Calculated properties

With r2SCAN, we obtain for the arsenic–oxygen complex (As_Si–O_i) in α-quartz silica in P3_221 (charge +1, C1 symmetry, atom: the defect's O, with 1 O and 1 As as neighbours) a bond angle θ(O-O-As) of 97 degrees.